With rev-vdW-DF2//r2SCAN+rVV10, we obtain for TiBr4 on the bare p(2×2)-reconstructed Si(100) surface with buckled dimers (coverage 0.85 per nm², reacted: split into TiBr3 (on Si) and Br (on Si), 1 Br-Ti bond opened) (remark: the same calculation in r2SCAN+rVV10 missed its lab check; other products may be lower) a reactive adsorption energy E_ads vs. gas-phase adsorbate (more negative = stronger binding) of -2.17 eV. With LAK, we obtain for Ca2Cu2Ga (Immm) (r2SCAN-relaxed structure, a < b < c) a ⟨vF⟩ of 6.78 ×10⁵ m/s.